Simulation summary

According to r²SCAN, N on Si's site with added H near the interface of pseudomorphic Si0.75Ge0.25 on Si(001) (0.3 Å into the Si from interface 1) (remark: one site in one model; shallow levels aren't counted) has a stable charge state q for EF anywhere in the Si₀.₇₅Ge₀.₂₅ band gap of 0.00 e.

At the PBEsol on r2SCAN geometries level, Ni migration by the vacancy mechanism in Ru2Al3 in I4/mmm (on Ru's site, paired with a vacancy of Ru) (remark: the same calculation in r2SCAN missed its lab check; an upper bound) shows an activation energy of diffusion at a fixed vacancy concentration of 3.06 eV.

At the transition-state theory on r2SCAN+rVV10 level, the reaction N-SiH2(NMe2)* + NH3 → N-SiH2(NH2)* + HNMe2 (co-reactant's ligand exchange; following N-H* + SiH2(NMe2)2 → N-SiH2(NMe2)* + HNMe2; the grafted Si is bonded to one NH of the surface) on β-Si₃N₄(0001) slab with 6.0 NH₂ and 6.0 NH surface sites per nm² (1.50 nm² surface cell) (remark: this method missed its lab check on barriers) shows a decadic logarithm of the unimolecular rate constant (s⁻¹) for reaction of the adsorbed complex at 300 °C of -1.8 and a decadic logarithm of the unimolecular rate constant (s⁻¹) for reaction of the adsorbed complex at 400 °C of -0.1.

At the r2SCAN with HSE06 band edges level, a Pt interstitial in ordered PbZr₀.₅Ti₀.₅O₃ in R3m (remark: a lower state may be missing; a charge may not be stable) shows a zero-phonon line energy E_ZPL for capture of an electron by the defect with charge +3 of 2.74 eV, a relaxation energy for electron capture in charge state +3 of 0.56 eV, an average phonon energy ⟨ħω⟩ for electron trapping at a defect of charge +3 of 44 meV, a classical barrier for nonradiative electron capture in the +3 charge state of 2.09 eV and a PL band width W(300 K) for electron capture by the +3 state of 0.45 eV.

According to r2SCAN+rVV10, the band of the skeletal bend at C bonded to O and Ru (mixed with the skeletal bend at Ru bonded to seven C and O; skeletal bend at CH bonded to two C and Ru; the highest in wavenumber of 3 such; 2 modes per cell) at the reacting site after the step O-H* + RuCpEt(CO)2 → O-Ru(C5H5)(CO)2* + C2H6 on (101) surface of α-cristobalite SiO₂ with 4.9 Q³ silanols/nm² (1.6 nm² supercell) (remark: such values missed their lab check in r2SCAN+rVV10; the product may have lower forms) has a ν̃_harm of the band's lowest-wavenumber component of 579 cm-1 and a harmonic frequency ω of the band's highest-frequency mode of 594 cm-1.

At the rev-vdW-DF2 level, the reaction Ni(CH3CH(CH2)CH3)Cl* → Ni(CH3C(CH2)CH3)Cl* + H* on Al-terminated Ni2Al3(10-11) (remark: the barrier may be too low, as DFT didn't follow the whole path) shows a breaking C-H bond distance at the TS of 1.52 Å, a magnitude of the TS imaginary frequency with the slab atoms held fixed of 762 cm-1, a net Bader charge on the adsorbate in the activated complex of -2.52 e and a ZPE difference between transition state and initial state of -0.08 eV.

According to HSE06-D3(BJ)//r2SCAN+rVV10, the reaction Si3H8(g) → SiH(SiH3)2* + H* (dissociative adsorption) at two neighbouring rebonded atoms at a step's foot (bare Si and bare Si) on clean stepped Si(001)-2×1 with rebonded SB steps (surface cell area 4.73 nm²) (remark: r2SCAN+rVV10 missed its lab check on barriers; a structure isn't fully relaxed; other bonds change too; the steps were kept buckled, though a level form with spins is lower in some methods) has a reverse barrier (largest rise from a minimum to a saddle) of 2.15 eV.

According to LC-ωPBE-D3(BJ)/SMD//B3LYP-D4, the breaking of the Sn-O bond in a cluster model of SnO₂, Sn(OH)₃-OSn(OH)₃, on reaction with HF₂⁻ in the aqueous phase (explicit solvation by 4 further H2O, 1 mol dm⁻³ etchant, mechanism in which the metal first coordinates the new ligand) (remark: this method missed its lab check; includes the metal's uptake of water; the metal may hold too few waters; forms with a further bridge, which can be much lower, were left out) has a ΔG of the reactant complex vs. separated reactants (25 °C) of -93.7 kJ mol⁻¹, a ΔG‡(TS1) vs. separated reactants (Sn–F formation + H transfer, 25 °C) of -70.9 kJ mol⁻¹, a ΔG for forming the first intermediate, with the bond unbroken and a new non-water ligand on the metal, from the separate reactants at 25 °C of -130.2 kJ mol⁻¹, a relative Gibbs energy of TS2 (Sn-F formation and H transfer, 25 °C, separated reactants = 0) of -89.0 kJ mol⁻¹, a G(INT2) − G(separated reactants) at 25 °C (bond intact, new non-aqua ligand on the metal) of -148.7 kJ mol⁻¹ and a relative Gibbs energy of TS3 (Sn-O scission, 25 °C, separated reactants = 0) of -94.5 kJ mol⁻¹.

According to HSE06, substitutional Pt on the Cd site in greenockite (cadmium sulfide) has a zero-phonon line energy E_ZPL for capture of an electron by the defect with charge +1 of 1.43 eV, a relaxation energy for electron capture in charge state +1 of 0.36 eV, an average phonon energy ⟨ħω⟩ for electron trapping at a defect of charge +1 of 28 meV, a Huang–Rhys factor S (lower bound, electron capture, q = +1) of 13.0, a classical barrier for nonradiative electron capture in the +1 charge state of 0.79 eV and a luminescence band maximum for radiative capture of an electron by the defect with charge +1 of 1.07 eV.

According to r2SCAN+rVV10, a single Ta adatom on monolayer h-BN (remark: this method missed its lab check on barriers; assumes that the spin changes freely along the path; functionals disagree on its spin) has a lowest-barrier direction's hop activation energy of 0.182 eV.

According to HSE06 on r2SCAN geometries, an O atom (neighbours Ga at 1.86 Å (which has 4 O), In at 2.18 Å (5 O), In at 2.41 Å (5 O), In at 2.42 Å (6 O); 2.45 Å from the defect) at interstitial H (charge -1; as H on metal; nearest metals In at 1.9 Å, In at 2.1 Å, Ga at 2.3 Å, Ga at 2.6 Å and In at 2.8 Å) in amorphous phase of In-Ga-Zn-O with 10:1:1 cation stoichiometry (remark: such values missed their lab check; a learned potential made the glass; usually not the lowest form at this charge) has a C_Q(¹⁷O) of 3.81 MHz and an asymmetry parameter of the nuclear quadrupole interaction of 0.62.

According to ωB97M-V/SMD//B3LYP-D4, the SiH₃-SiH₃ + HF reaction in water (Si–Si cleavage, cluster model of Si) (2 additional explicit water molecules, 1 M etchant, associative mechanism) (remark: this method missed its lab check) has a gas-phase ΔEel part of the activation Gibbs energy at 25 °C of 149.8 kJ mol⁻¹, an implicit solvation contribution to the free energy barrier at 25 °C of -78.4 kJ mol⁻¹, a zero-point energy contribution to the Gibbs free energy of activation at 25 °C of 2.0 kJ mol⁻¹, a ΔH‡_thermal (25 °C, excl. ZPE) of 0.5 kJ mol⁻¹ and a −TΔ‡S (25 °C) of 40.6 kJ mol⁻¹.

According to DD-RSH-CAM, an As interstitial in BiSbTe₃ in P2/m (ordered alloy) has a nearest-neighbour As–Te distance, charge state +3 of 2.76 Å and a nearest-neighbour As–Te distance, charge state -1 of 2.58 Å.

According to optB86b-vdW on r2SCAN geometries, Li impurity in tantalum nitride in P6̄2m (chemical-potential range limited by precipitation of the pure elements or by vacancies forming spontaneously, without other compounds as competing phases) (remark: the same calculation in r2SCAN missed its lab check; may not be converged with the cell's size; this route is in doubt) has an equilibrium activation energy for diffusion by the Ta vacancy mechanism, relative to its most stable site (Ta-rich limit) of 7.39 eV and an equilibrium activation energy Q for diffusion via Ta vacancies in the N-rich limit, measured from its lowest-energy site of 4.71 eV.

According to r²SCAN, an O atom (bonded to 2 In and 2 Zn; 2.83 Å from the defect) at an O vacancy (charge 0; the missing O was bonded to 2 In and 2 Zn; nearest metals In at 1.5 Å, In at 2.0 Å, Zn at 2.5 Å, Zn at 2.9 Å and Zn at 3.0 Å) in amorphous In-Zn-O with In:Zn = 1:3 (remark: not checked against measurements; a learned potential made the glass; includes a lasting rearrangement of the glass; with the core hole its sign may differ) has an initial-state O 1s core-level binding energy shift relative to the O average in the defect-free film of 0.41 eV and a ΔEB(O 1s, initial state) with respect to the same site in the defect-free cell of 0.15 eV.

At the r2SCAN on HSE06 geometries level, substitutional La on the Hf site adjacent to substitutional Ti on the Hf site in ordered Hf₀.₅Zr₀.₅O₂ in Pc (polar orthorhombic phase, Hf and Zr in alternate (001) planes, charge 0, spin 1/2, about C1 symmetry, nucleus: Zr with 7 O at 2.03 to 2.29 Å, 2.26 Å from the atom with the most spin) (remark: a lower, rearranged state exists) shows a N↑ − N↓ in the atom's Voronoi cell of -0.006 electrons.

According to HSE06 ΔSCF on r2SCAN geometries, substitutional Be on the In site adjacent to substitutional S on the P site in zinc-blende indium phosphide (charge 0, atom: S with 1 Be at 2.36 Å and 3 In at 2.64 Å, part of the defect) (remark: such values missed their lab check, which had only other elements; one k-point can split like atoms by about 0.3 eV) has a S 2p core-level shift with respect to S_P in the +1 charge state of -0.31 eV.

According to HSE06 on r2SCAN geometries, a Ga atom (bonded to 4 O at 1.82 to 1.87 Å) (the 3rd highest in coupling of 3 such) in amorphous In-Ga-Zn oxide (In:Ga:Zn = 4:1:1) (defect-free, quenched sample 5) (remark: such values missed their lab check; a learned potential made the glass) has a C_Q(⁷¹Ga) of -15.6 MHz.

At the LAK on r2SCAN geometries level, a Zn atom (bonded to 4 O; 3.41 Å from the defect) at an O vacancy holding two H (charge 0; as two H on metals; the missing O was bonded to 2 In, 1 Ga and 1 Zn; nearest metals Zn at 2.1 Å, In at 2.2 Å, Ga at 2.3 Å, In at 2.4 Å and In at 3.3 Å) in amorphous In-Ga-Zn oxide (In:Ga:Zn = 1:2:1) (remark: such values missed their lab check; a learned potential made the glass) shows a ⁶⁷Zn quadrupole coupling constant (C_Q) of 15.7 MHz.

According to r²SCAN, P at the Σ7 (321)[-111] symmetric tilt grain boundary in fcc Cu (most stable site, one solute atom per 0.96 nm²) has a nearest Cu neighbour distance from the P solute of 2.27 Å, a Bader charge of the P solute of -0.57 e and a Voronoi cell volume of the P solute of 10.9 Å3.

At the HSE06 on r2SCAN geometries level, a Zn atom (bonded to 4 O; 2.71 Å from the defect) at interstitial H (charge -1; as a hydroxyl; nearest metals Zn at 2.5 Å, Zn at 2.6 Å, Ga at 2.6 Å, Zn at 2.7 Å and Zn at 3.0 Å) in amorphous phase of In-Ga-Zn-O with 5:1:6 cation stoichiometry (remark: such values missed their lab check; a learned potential made the glass; it may ionize in a larger cell; metals trap two of the electrons, and in HSE06 such forms are almost never as stable as charge +1; includes a lasting rearrangement of the glass) shows a ⁶⁷Zn quadrupole coupling constant (C_Q) of 38.9 MHz.

At the r2SCAN+rVV10 level, 4-atom niobium cluster on the (110) surface of tantalum (lowest-lying isomer found, unreacted with the support) (remark: this method missed its lab check) shows a −E_form per atom of the adsorbed cluster, relative to isolated adatoms (positive = stable) of 0.50 eV, an adatom detachment energy (one atom, final state an isolated adatom) of 0.77 eV, a formation energy per atom relative to the bulk metal of 0.44 eV, a per-atom atomization energy of the supported cluster, to free atoms and the bare surface of 6.32 eV and a ΔE of fission into supported clusters of size 2 and 2 of 0.93 eV.

According to B2GP-PLYP-D3(BJ)//ωB97X-D3(BJ), the gas-phase dissociative electron attachment e⁻ + NbCl5(NHMe2) → NbCl5⁻ + HNMe2 (remark: not checked against measurements) has a thermodynamic threshold energy at 0 K of -1.79 eV.

According to r²SCAN, a free-standing (001) slab, 2.98 nm thick, of titanium disilicide in Fddd (thickness of 14 atomic layers, top surface covered by an ordered layer of adsorbed hydrogen at 5.1 atoms nm⁻², lattice parameters ordered a < b < c) has a relaxed d_1,2 (top layer = 1) of 2.133 Å, a relaxed d_2,3 (top layer = 1) of 2.142 Å and a relaxed d_3,4 (top layer = 1) of 2.131 Å.

According to LAK on r2SCAN geometries, a Zn atom (neighbours O at 1.91, 1.97, 1.99 and 2.00 Å; nearest metal Ga at 2.97 Å; 3.87 Å from the defect) at an O vacancy holding one H (charge 0; as H on metal; the missing O was bonded to 1 In, 1 Ga and 1 Zn; nearest metals Ga at 2.1 Å, Zn at 2.2 Å, In at 2.5 Å, Zn at 3.0 Å and Zn at 3.5 Å) in amorphous In-Ga-Zn oxide (In:Ga:Zn = 4:2:3) (remark: a learned potential made the glass; it may ionize in a larger cell; this form is never the stable one in HSE06) has a site-projected s spin magnetisation (PAW sphere) of 0.003 electrons, a p spin population ρp inside the atom's PAW sphere of 0.004 electrons and a net spin of d character in the atom's projector augmented-wave sphere of 0.002 electrons.

At the DD-r2SCAN level, Nb on Zr's site next to a vacancy of O in monoclinic ZrO2 in P21/c (in its lowest form at each charge) (remark: its two charges lie on unlike sites or axes; not checked against measurements) shows a trap level Et − Ev (+/0) of 4.30 eV, a pressure dependence of the (+1/0) level above EV, d(ET − EV)/dP of 19 meV/GPa and a rate of change with pressure of EC − ET for the (+1/0) level of -17 meV/GPa.

According to r²SCAN, N_i in the Mo(110)/a-Al₂O₃/Mo(110) stack with 6.2 excess O per nm² (distance 6.8 Å to the electrode's outermost atomic plane, interface 1, in the a-Al₂O₃ layer, 8.9×10¹³ cm⁻²) (remark: one site in one model; includes a wider rearrangement of the stack; a lone defect's would differ; only one void was searched; not checked against measurements) has an E_f at the electrode's EF (N₂ molecule reference) of 1.85 eV.

At the PBEsol level, an ordered alloy with Hf substituting for 1 of 16 W atoms in tungsten in Im3̄m (W₁₅Hf (Pm-3m), neutral cell, [100] uniaxial tension with lateral and shear stresses relaxed) shows a true tensile stress σ at ε = 15% of 29.3 GPa, a true tensile stress σ at ε = 17.5% of 29.0 GPa and a true tensile stress σ at ε = 20% of 26.5 GPa.

According to r²SCAN, a Zn atom (bonded to 4 O; 2.59 Å from the defect) at interstitial H (charge +1; as a hydroxyl; nearest metals Zn at 2.5 Å, Zn at 2.5 Å, Zn at 2.6 Å, Ga at 3.1 Å and In at 3.6 Å) in amorphous phase of In-Ga-Zn-O with 1:3:6 cation stoichiometry (remark: not checked against measurements; a learned potential made the glass; includes a lasting rearrangement of the glass; without the cell's charged background, about 0.2 eV higher per unit of positive charge; with the core hole its sign may differ) has an initial-state Zn 1s core-level binding energy shift relative to the Zn average in the defect-free film of 0.02 eV and a ΔEB(Zn 1s, initial state) with respect to the same site in the defect-free cell of -0.04 eV.

According to B2GP-PLYP-D3(BJ)//ωB97X-D3(BJ), gaseous LaH(OiPr)2 (name: hydridodiisopropoxolanthanum) (remark: not checked against measurements) has a vertical ionization energy of 7.96 eV, a first adiabatic ionization energy (cation relaxes to a rearranged structure) of 6.61 eV, a vertical electron affinity EA_v of 0.47 eV, an electron affinity (adiabatic) of 0.55 eV and an anion vertical electron detachment energy (VEDE) of 0.65 eV.

According to RPBE//rev-vdW-DF2, the reaction RuCl2(CO)3* → RuCl(CO)3* + Cl* on Ru/Si-terminated CsCl-type RuSi(110) precovered with 14.4 Si per nm² (0.97 nm² cell) (remark: the surface itself rearranges) has an intrinsic activation energy of the surface step, from the adsorbed reactant of 0.54 eV, an apparent activation energy relative to the gas-phase reactant of -0.49 eV and a ΔΔE_TS (covered − clean, each vs. gas phase) of 0.50 eV.

At the rev-vdW-DF2 level, (CH₃)₃CNH₂ adsorbed on CH₂CHCH₂-precovered Ru(0001) with 2.9 CH₂CHCH₂ per nm² (1.02 nm² surface supercell) (remark: this method missed its lab check on clean surfaces) shows an E_ads (negative if bound) of -0.97 eV and a change in adsorption energy relative to the clean surface (positive = weaker binding) of 0.46 eV.